DFT results

Q: What does LDA give for CaPbZr₂O₆ in Pmm2?
A: The lowest optical-branch frequency at the BZ center (negative for an imaginary mode) is 32.74 cm⁻¹, the average ε∞ is 5.193 and the n_avg (long-wavelength limit, mean over directions) is 2.279.

Q: What does PBEsol give for perovskite CdVO3 in Pnma?
A: The cell volume per atom is 10 Å3/atom.

Q: What does r²SCAN give for SnGe in P6₃mc (uniaxial [112̄0] strain of +0.8%) (remark: without LO-TO splitting)?
A: The maximum zone-center phonon frequency (no LO-TO splitting) is 235 cm⁻¹.

Q: What does PBEsol give for HgIn in R-3m (-1.2% biaxial strain in the (0001) plane)?
A: The lowest optical-branch frequency at the BZ center (negative for an imaginary mode) is 63.08 cm⁻¹.

Task: estimate the PBE+D3(BJ) result for WMoSe4 in P-6m2 (+2.4% biaxial strain in the (0001) plane).
Answer: directionally averaged hole effective mass (harmonic mean) 0.757 m₀, strain energy per atom 15.07 meV atom⁻¹ and avg. in-plane stress (+ = tension) 4.988 GPa

Q: What does r²SCAN give for Ga₄Se₃S in R3m?
A: The directionally averaged hole effective mass (harmonic mean) is 0.312 m₀.

Q: What does PET-MAD-S 1.6 (machine-learned potential) give for Rb₂LiRhF₆ in P3̄m1?
A: The C44 is 4.10 GPa and the ν (Hill average) is 0.333.

Task: estimate the PBE result for PrV3Cr in Pbcm.
Answer: cell volume per atom 18 Å3/atom

Q: What does optB86b-vdW give for GaInNSb in R3m?
A: The density of electronic states g(E) within roughly 0.2 eV on either side of the Fermi level is 0.250 states/eV per atom.

Task: estimate the RPBE result for IrCuAl in F-43m.
Answer: cell volume per atom 16 Å3/atom

Q: What does r²SCAN give for spinel Ni₃S₄ (uniaxial [111] strain of +3%)?
A: The density of electronic states g(E) within roughly 0.4 eV on either side of the Fermi level is 0.587 states/eV per atom, the strain energy per atom is 5.637 meV atom⁻¹ and the uniaxial tensile stress (negative in compression) is 4.123 GPa.

Q: What does PBEsol give for LiAuTe in P6₃/mmc?
A: The lowest optical-branch frequency at the BZ center (negative for an imaginary mode) is -70.32 cm⁻¹.